formula; space group; case; functional; remark; result
scottyite (BaCu2Si2O7); -; (100) surface plane, top layer O, then a half-occupied layer of Ba2Si4, 2 O and 2 O; r2SCAN meta-GGA; -; moment within spheres of topmost atoms (Cu) 0.62 μB
(001) ZnAl2Se2S2 surface; C2, monoclinic; top layer a half-occupied layer of AlSe2, then ZnAlS2, from the bulk band edges; r2SCAN meta-GGA; -; electron affinity 3.94 eV
LaYZn2As2O2; P4mm, tetragonal; F atom occupying an O lattice site (F_O); HSE06 hybrid DFT; -; "transition level above valence band (+1/0) 1.57 eV; transition level below conduction band (+1/0) 0.00 eV"
LiAlP2S6; C2/c, monoclinic; -; r2SCAN+rVV10; -; "exfoliation energy 14.3 meV/Å²; exfoliation energy 50 meV/atom; layer ionisation energy 6.80 eV; layer electron affinity 3.50 eV"
LaPdSn2; Cmcm; (010) surface, ending in Sn over La; r2SCAN meta-GGA; -; outer atoms move out from slab middle (Sn) -0.03 Å
Sc0.25Y0.75B12; Fm-3m, cubic; randomly mixed alloy; r2SCAN meta-GGA; -; "mixing energy 0.6 meV/atom; interaction parameter 0.042 eV per shared site; density 3.31 g/cm³; volume above Vegard's law 0.0 %"
Ti3O5(OH)2 (hydrogen trititanate); C2/m, monoclinic; -; r2SCAN+rVV10; -; "layer ionisation energy 6.33 eV; layer electron affinity 2.81 eV; layer thickness between outermost nuclei 9.13 Å; layer spacing in the crystal 7.81 Å; shortest contact between layers 1.75 Å"
(10-12) La2PdAs2 surface; P63/mmc, hexagonal; top layer La, then a half-occupied layer of Pd and As; r2SCAN+rVV10; -; surface energy 1.25 J/m2
Hf3SiO8; I-42m, tetragonal; vacant Hf site (Va_Hf), Wyck. 4d, x/a = 0, y/b = 0.5, z/c = 0.25; r2SCAN with HSE06 band edges; further charges may be stable; "zero phonon line (electron capture at charge -1) 4.52 eV; relaxation energy (electron capture at charge -1) 4.25 eV; mean phonon energy (electron capture at charge -1) 27 meV; lower bound on the Huang Rhys factor (electron capture at charge -1) 159.6; classical barrier to nonradiative capture (electron capture at charge -1) 0.00 eV"
AgInS2 (silver indium sulfide); R-3m, rhombohedral; vacant S site (Va_S); r2SCAN with HSE06 band edges; further charges may be stable; "transition level above valence band (+2/+1) 0.87 eV; transition level below conduction band (+2/+1) 0.04 eV; transition level above valence band (+1/0) 0.87 eV; transition level below conduction band (+1/0) 0.04 eV"
AgIn3As2Te2; P-4m2; (101) surface, ending in In over As and Ag; r2SCAN+rVV10; -; work function 4.08 eV
beta-thallium tellurite; -; O interstitial (O_i); DD-RSH-CAM; -; "transition level above valence band (0/-1) 1.70 eV; transition level below conduction band (0/-1) 1.84 eV; transition level above valence band (-1/-2) 2.11 eV; transition level below conduction band (-1/-2) 1.44 eV"
NaBr·2H2O; P21/c; (001) surface, ending in H over H, O, H (out of BrHO), H, BrO (out of BrHO) and Na, from the bulk band edges; r2SCAN+rVV10; -; electron affinity 2.15 eV
InO (indium monoxide); I4/mmm, tetragonal; pair of In_O and O_In antisite defects, charge: 0; r2SCAN meta-GGA; ends as another defect, in which an exchanged atom lies far from the site that it was given; energy to exchange two nearby atoms 6.96 eV
(10-1) Sr2FeTaO6 surface; P21/c, monoclinic; top layer 2 O, then O, from the bulk band edges; r2SCAN+U; -; ionization potential 6.47 eV
BaY2Si2O7F2; P-1; N on O's site, site 2i at 0.32 0.07 0.35; r2SCAN with HSE06 band edges; -; "transition level above valence band (+1/0) 1.35 eV; transition level below conduction band (+1/0) 5.58 eV; transition level above valence band (0/-1) 2.25 eV; transition level below conduction band (0/-1) 4.68 eV"
(20-1) Ba2InIrO6 surface; C2/m, monoclinic; top layer Ba, then O, from the bulk band edges; HSE06 hybrid DFT; -; electron affinity 2.77 eV
Ag2FeSnS4; I-42m, tetragonal; -; r2SCAN meta-GGA; -; magnetic moment 0.00 μB/atom
(130) YCr4C4 surface; I4/m, tetragonal; top layer Cr, then CrC; r2SCAN meta-GGA; -; moment within spheres of topmost atoms (Cr) 2.02 μB
(01-1) Bi6RuO12 surface; P-1, triclinic; top layer Bi, then O and O; r2SCAN meta-GGA; -; moment within spheres of topmost atoms (Ru) 1.07 μB
Nb5Se8; C2/m, monoclinic; -; r2SCAN+rVV10; -; volume 20.8 Å³/atom
(100) TiIr surface; P4/mmm, tetragonal; top layer Ti, then Ir and, on the other side, top layer Ir, then Ti; r2SCAN meta-GGA; -; "mean surface energy 2.79 J/m²; mean tensile surface stress averaged over directions 1.3 N/m"
(111) cubic Laves phase HoPt2 surface; -; top layer a half-occupied layer of Ho, then Pt; r2SCAN meta-GGA; -; work function 3.92 eV
MnPt; P4/mmm; (101) surface, ending in MnPt over MnPt; r2SCAN meta-GGA; -; surface energy 1.76 J/m2